Crystal & Symmetry & Method & Formation energy from the elements [eV per atom] \\
\hline
Tl$_2$ZrO$_3$ & Pnma, #62 & r²SCAN & -2.2 \\